LaPdGe2Si in I4mm, (100) surface, 8.9 Å film / GGA-PBEsol / surface energy 1.0 J m⁻²